film of tetragonal NbPd<sub>3</sub> (001) on orthorhombic calcium titanate (010); r2SCAN+rVV10; shortest distance across: 2.02 Å; interface dipole: 3.22 eV